Simulation summary

the gas-phase dissociation SiH3(SH)⁺ → SiH3⁺ + SH; ωB97M-V//ωB97X-D3(BJ) (remark: not checked against measurements); reaction energy for dissociation at 0 K: 2.08 eV
gas-phase reaction Mo(CO)(NH₃)⁻ → Mo(CO)⁻ + NH₃; ωB97M-V//ωB97X-D3(BJ) (remark: not checked against measurements; spin-contaminated; a ground state's spin is unsure); reaction energy for dissociation at 0 K: 0.80 eV
bond cleavage in the gas-phase Ni(PF₃) anion yielding neutral Ni and the PF₃ anion; ωB97M-V//ωB97X-D3(BJ) (remark: not checked against measurements; unsure, as CCSD(T) disagrees; the double hybrid and the other functionals disagree); reaction energy for dissociation at 0 K: 2.16 eV
cleavage of free Si(NCO)₂⁺ into Si(NCO) and NCO with the charge remaining on Si(NCO); ωB97M-V//ωB97X-D3(BJ) (remark: not checked against measurements); reaction energy for dissociation at 0 K: 2.36 eV
gas-phase dissociation AuMe(CNMe)⁻ → AuMe⁻ + CNMe, CNMe: methyl isocyanide; ωB97M-V//ωB97X-D3(BJ) (remark: not checked against measurements); reaction energy for dissociation at 0 K: 1.30 eV
fragmentation of gaseous SiCl₃Br⁺ to SiCl₃⁺ and a neutral Br atom; ωB97M-V//ωB97X-D3(BJ) (remark: not checked against measurements); reaction energy for dissociation at 0 K: 0.88 eV
the gas-phase dissociation TiCpH3⁻ → TiCpH2 + H⁻; ωB97M-V//ωB97X-D3(BJ) (remark: not checked against measurements); reaction energy for dissociation at 0 K: 2.77 eV
bond cleavage in gaseous CrO₂Cl⁻ yielding CrOCl⁻ and a neutral O atom; ωB97M-V//ωB97X-D3(BJ) (remark: not checked against measurements; unsure, as CCSD(T) disagrees; the double hybrid and the other functionals disagree); reaction energy for dissociation at 0 K: 5.85 eV